| formula | space group | system | method | result |
|---|---|---|---|---|
| Sr₂TlSbO₆ | #148 | substitutional Al impurity at the Tl site, 1 out of 4 | DFT-HSE06 | calculated widest gap near the Fermi level 2.724 eV; calculated gap between filled and empty levels 2.724 eV |
| Ag₂HgGeSSe₃ | #8 | substitutional Ga impurity at the Ge site, 1 out of 4 | DFT-PBEsol | calculated gap between filled and empty levels 0.000 eV |
| CBiO₃ | #166 | - | r2SCAN+rVV10 | calculated smallest direct gap 2.253 eV |
| cesium dibromoiodate(I) | #166 | (101̄0) face, d_slab = 14.8 Å | DFT-HSE06 | ionization energy 6.57 eV |